ordered In0.5Ga0.5Sb0.5P0.5 [R3m] by GGA-PBEsol (remark: doubtful: it includes the strain energy of another functional's geometry) -> energy relative to the composition-weighted average of InGaP2 and InGaSb2 in their R3m forms 120.9 meV atom⁻¹